[r²SCAN+rVV10] SiO2(101) (α-cristobalite, OSiMe3: 2.4 nm⁻², OH: 2.4 nm⁻²), O atom (in a molecule with no bond to the surface; bonded to H and C; accepting an H bond from O, donating an H bond to O) of intact adsorbed iPrOH, surface coverage 0.61 nm⁻² (remark: one of several forms of this termination): d_O-H = 0.97 Å, d_O-C = 1.44 Å, accepted H-bond length (H···acceptor, O donor) = 1.71 Å, H-to-acceptor separation in the H bond donated to oxygen = 2.05 Å, vertical position with respect to the top non-H surface atom prior to adsorption = -1.8 Å